Computed values

the reaction Mo(CH2CHCH2)4(g) + NH3(g) → Mo(s) + 11/3 CH3CHCH2(g) + HCN(g) / ωB97M(2) with measured sublimation enthalpies (remark: the same calculation in ωB97M-V missed its lab check) / reaction enthalpy at 298 K: -0.44 eV
cubic Ge in Fd3̄m, #227, Bi_Ge at the ISF on the (111) plane, q = +1 / r²SCAN (VASP) (remark: not checked against measurements) / segregation energy (on the site nearest the fault plane, negative if bound): -0.078 eV
TiN(001)/m-HfO₂(010)/TiN(001) stack, model's 7 Hf atoms bonded to five O and one N in the monoclinic HfO2(010) in a stack / PBEsol on r²SCAN geometries (remark: atoms' shifts narrowly missed their lab check; one small model of the interface; the stack has a lower, rebuilt form; the shift's zero is unsure by a few tenths of an eV; the frozen core made Hf's shifts 21% too large in test molecules) / mean initial-state Hf 4f binding-energy shift (relative to the mean line 3 to 5.5 Å from the metal in the monoclinic HfO2(010)): -0.33 eV / lowest initial-state Hf 4f binding-energy shift (relative to the mean line 3 to 5.5 Å from the metal in the monoclinic HfO2(010)): -0.53 eV / highest initial-state Hf 4f binding-energy shift (relative to the mean line 3 to 5.5 Å from the metal in the monoclinic HfO2(010)): -0.05 eV
hexagonal tantalum silicide TaSi₂ in P6₂22, #180, Ag substituting for Si / DFT-r2SCAN (remark: not checked against measurements) / solution energy (against bulk Ag and bulk Si): 2.02 eV
amorphous InGaZnO_x (In/Ga/Zn molar ratio 3/1/1), O atom (bonded to 2 In and 1 Ga; to 3 In and 1 Ga without the defect; 2.03 Å from the defect) at an O vacancy (charge +2; the missing O was bonded to 2 In and 1 Ga; nearest metals Ga at 1.9 Å, In at 2.2 Å, In at 2.2 Å, In at 3.4 Å and In at 3.8 Å) / DFT-r2SCAN (remark: such values missed their lab check; a learned potential made the glass; includes a lasting rearrangement of the glass) / quadrupole coupling C_Q of ¹⁷O: 4.48 MHz / field-gradient asymmetry η: 0.16
hexagonal tungsten carbide WC in P6̄m2, #187, Mo substituting for W / RPBE on r²SCAN geometries (remark: not checked against measurements) / solution energy (against bulk Mo and bulk W): 0.04 eV
HCHO adsorbed on N/Ti-terminated TiN(100) / rev-vdW-DF2 (remark: this method missed its lab check) / adsorption energy (negative if bound): -1.28 eV / formation energy (against CH4(g), H2O(g) and H2(g)): 1.06 eV
transition state of the gas-phase protolysis Rh(C2H4)2(acac) + HCOOH → Rh(C2H4)2(HCOO) + Hacac, singlet path; Hacac: acetylacetone (enol), acac: acetylacetonate / ωB97X-D3(BJ) / magnitude of the imaginary frequency: 696 cm-1 / total Hirshfeld charge on the first reactant's atoms: 0.09 e
the hcp Ru(0001) / Sc-terminated CrB-type ScSi(010) junction, listed from the bottom up, matched at 9:4 surface cells, strained by up to 2.1%, close-packed rows parallel / PBEsol + Landauer transport (remark: the same calculation in r2SCAN missed its lab check on sharp joins of pure metals; an idealized interface; a lower structure may exist) / specific resistance: 3.60 fΩ m² / mean electron reflection probability (incident from the lower Ru): 89.1 % / mean electron reflection probability (incident from the upper ScSi): 42.7 % / Landauer conductance per area: 0.1831 ×10¹⁵ S/m²
amorphous In-Ga-Zn oxide (In:Ga:Zn = 1:4:1), O atom (bonded to 4 Ga at 1.95 to 2.12 Å), defect-free, quenched sample 2 / r²SCAN with semicore states (remark: such values missed their lab check; a learned potential made the glass) / quadrupole coupling C_Q of ¹⁷O: 3.14 MHz
[AsCl₂(OH)] species in an aqueous medium, trigonal-pyramidal coordination, total spin 0 / B3LYP-D4/C-PCM with no outer waters / O-H bond length of the most positive H: 0.976 Å / zero-point energy: 40.7 kJ/mol / coordination number of As: 3
the aqueous cleavage of the Si-N bond of SiF3-NH2 (a cluster model of silicon nitride) by water, 3 further explicit waters, in pure water, associative path / PBE0-D3(BJ)/SMD//B3LYP-D4 (remark: this method missed its lab check; the change with temperature is unreliable; ωB97M-V's Si-N barriers are far below those from measured etch rates) / log10 of the Eyring rate per bond in s⁻¹ (80 °C, in pure water): 7.2 / log10 of the Eyring rate per bond in s⁻¹ (160 °C, in pure water): 8.1